| compound | case | theory | remark | harmonic wavenumber (intensity-weighted mean) [cm-1] |
|---|---|---|---|---|
| slab of Si(001) with an otherwise unterminated 2×1 surface | band of the bend of GeH bonded to three Si (2 modes per cell) at the reacting site before the step Cl* + H* → HCl(g) (at neighbouring atoms of two dimers in one row (Ge-Cl and Ge-H)), slab model with a cell area of 2.4 nm² | PBEsol | - | 530 |
| alpha-cristobalite SiO<sub>2</sub> (101) surface carrying 4.9 × 10¹⁴ single silanols/cm² | band of the umbrella of CH3 bonded to N (4 modes per cell) at the reacting site after the step O-H* + SiMe2(NMe2)2 → O-SiMe(NMe2)2* + CH4, slab model with a cell area of 1.6 nm² | PBEsol | such values missed their lab check in r2SCAN+rVV10; the product may have lower forms | 1388 |